| formula | symmetry | method | speed of sound (shear waves, polycrystal) [km/s] | θD from the mean sound velocity [K] |
|---|---|---|---|---|
| Ca10LiIn | P-1 | PET-OMat-S (machine-learned potential) | 2.124 | 209.3 |